Simulation summary

Gd₂MgPtO₆ (P2₁/c, No. 14); r2SCAN; volume: 12 Å³/atom
ScGeSe (P4/nmm, No. 129); r2SCAN; volume: 20 Å³/atom